First-principles data

TiFeSn (space group F-43m, No. 216) was studied in r2SCAN, where its ρ equals 6.56 g/cc, its energy relative to competing phases equals 136 meV per atom, its E_coh equals 4.29 eV/atom and its density of states at the Fermi level equals 0.47 per eV per atom.
Within r2SCAN+rVV10, ordered Rb0.5Na0.375Li0.125CaI3 (space group Cm, No. 8) is found to have a ρ of 3.68 g/cc and an E_coh of 3.25 eV/atom.
Within r2SCAN, Ni3Al2Si3 (space group Pmmn, No. 59) is found to have a ρ of 5.06 g/cc, an energy relative to competing phases of 7 meV per atom, an E_coh of 4.92 eV/atom and a density of states at the Fermi level of 0.21 per eV per atom.
RbLiHfS3 (space group Cmcm) was studied in r2SCAN, where its ρ equals 4.45 g/cc, its energy relative to competing phases equals 6 meV per atom and its E_coh equals 4.66 eV/atom.
Sr5Ti4TaN10 (space group P4/n, No. 85) was studied in r2SCAN, where its ρ equals 5.35 g/cc, its energy relative to competing phases equals 16 meV per atom, its E_coh equals 5.73 eV/atom and its density of states at the Fermi level equals 0.11 per eV per atom.
Within r2SCAN, Ba2PtSe (space group R-3m) is found to have a ρ of 6.55 g/cc, an energy relative to competing phases of 84 meV per atom and an E_coh of 4.63 eV/atom.
Ti3Ta18Nb3Hg5Cd (space group Cmm2, No. 35) was studied in r2SCAN, where its ρ equals 14.35 g/cc, its energy relative to competing phases equals 54 meV per atom, its E_coh equals 5.97 eV/atom and its density of states at the Fermi level equals 1.00 per eV per atom.
Ta2C (ditantalum carbide) (space group Cmce, No. 64) was studied in r2SCAN, where its ρ equals 14.99 g/cc, its E_coh equals 8.50 eV/atom and its density of states at the Fermi level equals 0.26 per eV per atom. Experiment gives Ta2C (hexagonal) a cohesive energy of 8.58 eV per atom (atomization energy from thermochemical data at 298 K). Experiment gives Ta2C (phase not stated) a density of 15.1 g/cm³ (298 K, specific gravity relative to water).
Within r2SCAN, Ta3Be2B4 (space group C2/m) is found to have a ρ of 11.64 g/cc, an energy relative to competing phases of -4 meV per atom, an E_coh of 6.99 eV/atom and a density of states at the Fermi level of 0.17 per eV per atom.
Within r2SCAN+rVV10, orpiment (arsenious sulfide) is found to have a ρ of 3.46 g/cc, an energy relative to competing phases of -27 meV per atom and an E_coh of 3.24 eV/atom. As measured, it has a density of 3.43 g/cm³ (monoclinic). As measured, As2S3 (phase not stated) has a cohesive energy of 3.32 eV per atom (heats of formation).
Within r2SCAN+rVV10, K4SiSeS3 (space group P-43n) is found to have a ρ of 2.32 g/cc, an energy relative to competing phases of 4 meV per atom and an E_coh of 3.63 eV/atom.
Within r2SCAN+rVV10, Cs2WO4 (caesium tungstate) (space group Pnma, No. 62) is found to have a ρ of 5.38 g/cc and an E_coh of 5.43 eV/atom.
Be9C3N2 (space group Immm, No. 71) was studied in r2SCAN, where its ρ equals 2.42 g/cc, its energy relative to competing phases equals 56 meV per atom and its E_coh equals 5.32 eV/atom.
CuW2N3 (space group P-6m2, No. 187) was studied in r2SCAN, where its ρ equals 12.17 g/cc, its energy relative to competing phases equals 60 meV per atom, its E_coh equals 6.11 eV/atom and its density of states at the Fermi level equals 0.23 per eV per atom.
ordered CsSr0.5Ca0.5I3 (space group P2_1/c, No. 14) was studied in r2SCAN, where its ρ equals 3.97 g/cc, its energy relative to competing phases equals 8 meV per atom and its E_coh equals 3.15 eV/atom.
Within r2SCAN+rVV10, BaThSnO (space group P4/nmm, No. 129) is found to have a ρ of 7.35 g/cc, an energy relative to competing phases of 200 meV per atom, an E_coh of 5.60 eV/atom and a density of states at the Fermi level of 0.37 per eV per atom.